DFT results

| formula | symmetry | case | theory | result |
|---|---|---|---|---|
| Ag₃AsS₄ | #31 | (1 0 0) surface, 3.9 Å film | HSE06 | computed minimum vertical band gap 2.718 eV |
| BaIrPtO6 | P312 | (11-20) surface, 7.9 Å film | r²SCAN | VBM depth below vacuum 5.96 eV |